Simulation summary

Within r2SCAN+rVV10, cubic Ca$_6$InO$_8$ in No. 225 (remark: the magnetic order is undecided) is found to have a site magnetic moment (max.) of 0.16 μ_B, a magnetization of 0.05 T, a Fermi-level spin polarization magnitude of 100 % and an energy advantage of parallel spin alignment over the best alternative arrangement of 4 meV per magnetic atom. tetragonal Ba$_5$BiGa$_2$ in No. 140 was studied in r²SCAN, where its bulk modulus equals 22 GPa. The (112) face of orthorhombic AcCuMg$_2$ in No. 63 was studied in r²SCAN, where its surface formation energy equals 0.85 J m-2. Within linear response in PBEsol, hexagonal AgSiY in No. 189 is found to have a λ of 0.13. Within HSE, glaserite-type Rb$_{1.5}$Na$_{0.5}$RuO$_4$ is found to have a computed bandgap of 2.61 eV. Within optB86b-vdW, trigonal Al$_2$CS in No. 164 is found to have a mean atomic volume of 15.5 Å^3/atom. tetragonal La$_2$PbS$_4$ in No. 122 was studied in r2SCAN+rVV10, where its ρ equals 6.03 g/cm^3, its energy relative to competing phases equals 4 meV/atom and its cohesive energy (E$_{coh}$) equals 5.41 eV per atom. The (111) face of monoclinic Fe$_2$O$_5$Te in No. 14 was studied in r2SCAN+U, where its surface formation energy equals 0.71 J m-2. The (010) surface of Y2InSn3 in Cmmm was studied in r²SCAN, where its surface formation energy equals 0.75 J m-2. Within GGA-PBEsol, the (11$\bar{2}$4) face of hexagonal InLa$_2$ in No. 194 is found to have a surface formation energy of 0.86 J m-2. Within r2SCAN+rVV10, rhombohedral In$_2$Mg$_3$Se$_6$ in No. 166 is found to have a mean atomic volume of 24.6 Å^3/atom. Within Boltzmann equation in r2SCAN+U, FeMoO7V in P-1, No. 2 is found to have an off-diagonal share of the phonon thermal conductivity at 300 K in an r2SCAN+U BTE calculation of 35.44 % and a r2SCAN+U BTE mode-averaged phonon linewidth normalized by frequency at 300 K of 5.48 %. Within r2SCAN+rVV10, rhombohedral HgIn$_2$Te$_2$ in No. 166 is found to have a formation energy from the elements of -0.25 eV per atom. Within HSE06+D3, tetragonal MgP$_2$Sn in No. 122 is found to have a computed direct gap E$_g$^dir of 2.26 eV, a ρ of 3.55 g/cm^3 and an energy relative to competing phases of 21 meV/atom. Within r²SCAN, tetragonal Al$_4$Fe$_3$Mn in No. 139 is found to have a bulk modulus of 117 GPa. Within Meep, on r2SCAN with the gap of HSE06, 4H-SiC in P63mc is found to have a polarization extinction ratio (PER) of the wire grid at 248 nm of 2.1 dB and a 248 nm transmittance as a wire-grid polarizer of 94 %. The (311) face of cadmoindite (CdIn$_2$S$_4$) was studied in r2SCAN+rVV10, where its surface formation energy equals 0.70 J m-2. orthorhombic PSiY$_2$ in No. 63 was studied in r2SCAN+rVV10, where its mean atomic volume equals 22.3 Å^3/atom. Within r²SCAN, cubic CdCu$_2$Zr in No. 225 is found to have a shear modulus G of 58 GPa and an E-modulus of 151 GPa. Within r2SCAN+U, monoclinic O$_3$SiV in No. 15 is found to have a thermal-conductivity-weighted median phonon mean free path Λ$_{50}$ at 300 K (Boltzmann transport, r2SCAN with Hubbard U) of 84.7 nm and a four-phonon contribution to the total scattering rate of heat-carrying phonons at 300 K (BTE, r2SCAN+U) of 3.0 %. tetragonal IInS in No. 88 was studied in HSE, where its computed direct gap E$_g$^dir equals 2.86 eV, its computed E$_{gap}$ with SO coupling equals 2.65 eV, its ρ equals 3.72 g/cm^3 and its energy relative to competing phases equals -20 meV/atom. When IInS (tetragonal) is measured, the density is 4.11 g/cm³ (experimental density, not X-ray). trigonal CaGe$_2$LiNi$_2$ in No. 164 was studied in r²SCAN, where its shear modulus G equals 45 GPa and its E-modulus equals 113 GPa. Within HSE, orthorhombic CuKSe$_3$Zr in No. 63 is found to have a κ$_L$ along the highest-κ$_L$ direction (BTE, HSE06, 300 K) of 1.96 W/mK. orthorhombic Ga$_2$OY$_4$ in No. 64 (NSP calculation) was studied in r²SCAN, where its mean atomic volume equals 23.1 Å^3/atom.